DFT results

- amorphous mixed oxide of indium, gallium and zinc in the atomic proportions 1:2:1, H atom (of a hydroxyl; nearest O at 0.967 and 2.48 Å; its O has Zn at 1.91 Å (which has 5 O), Ga at 2.02 Å (5 O)) at interstitial H (charge -1; as a hydroxyl; nearest metals Zn at 2.3 Å, Ga at 2.4 Å, Zn at 2.9 Å, In at 2.9 Å and Ga at 3.0 Å): LAK on r2SCAN geometries (remark: such values missed their lab check, which had only other elements; a learned potential made the glass; metals trap two of the electrons, and in HSE06 such forms are almost never as stable as charge +1; includes a lasting rearrangement of the glass) ²H quadrupole coupling constant C_Q 0.303 MHz, asymmetry parameter of the nuclear quadrupole interaction 0.07
- the Σ15 (5-12)[11-2] symmetric tilt grain boundary in CsCl-type RuAl: r2SCAN + Landauer transport (remark: this method missed its lab check on pure metals' clean boundaries) resistance-area product 0.944 fΩ m², average electron reflection coefficient 55.6 %, areal Landauer conductance 0.5897 ×10¹⁵ S/m²
- clean W(110), reaction Mo(NtBu)2(NMe2)2 → Mo(NtBu)(NMe2)2* + NtBu* (Mo(NtBu)2(NMe2)2 = bis(tert-butylimido)bis(dimethylamido)molybdenum) at a full inhibitor layer of pyridine (bound by pyridine → C5H4N* + ½ H2; 4.7 per nm²), less one molecule per cell,, supercell area of 1.48 nm²: optB88-vdW//r2SCAN+rVV10 (remark: not checked against measurements; from a constrained structure, not a true saddle; the inhibitors move aside, over an unknown barrier) transition-state level, with the zero of energy at the separated reactants 4.13 eV, transition-state energy relative to the adsorbed state 5.37 eV, transition-state destabilization by the inhibitor (positive if raised), inhibited minus uninhibited surface at their respective best sites 8.63 eV
- a free-standing (101) film of 8 cation layers cut from polar orthorhombic (Pca21) Hf0.5Zr0.5O2, polar axis c, Hf and Zr in alternate planes, with 3 × (O replaced by NH) on each face per 37 Å² cell: HSE06 on r2SCAN+rVV10 geometries (remark: this method missed its lab check; it may have no barrier to the lower form; sensitive to the arrangement of H; only metastable; the k-mesh can miss a band edge) bulk-based ionization potential (IP) of the positive polar face 5.72 eV, bulk-based ionization potential (IP) of the negative polar face 7.71 eV
- reaction GeF2(NH2)(g) → GeF(NH2)(g) + F(g): PBE0-D3(BJ)//ωB97X-D3(BJ) (remark: not checked against measurements) ΔE_diss(0 K) 3.13 eV
- gas-phase dissociative electron attachment e⁻ + GeEtCl → GeCl⁻ + C2H5: CCSD(T)//ωB97X-D3(BJ) (remark: not checked against measurements) thermodynamic threshold energy at 0 K 1.28 eV
- clean Ru(0001), ordered monolayer of the phosphonic acid C8H19O3P (R-PO(OH)2 → RPO3H* + ½ H2, R = octyl), packing density 3.17 molecules/nm², 1 per supercell: rev-vdW-DF2 (remark: this kind of calculation missed its lab check; such changes were mostly too negative) ΔΦ -2.10 eV
- reaction Al(N(CH3)2)2* → Al(N(CH3)2)* + N(CH3)2* on Al-terminated θ-CuAl2(001) precovered with 13.7 O per nm², A = 1.46 nm²: optB88-vdW//rev-vdW-DF2 (remark: the same calculation in rev-vdW-DF2 missed its lab check on clean surfaces' barriers; the surface itself rearranges; the layer rearranges into a lower form than its reference; the layer has a lower arrangement that the search missed; the saddle has no imaginary mode on a rigid slab; may include a further rebuilding of the surface) reverse barrier referenced to the products adsorbed separately 0.70 eV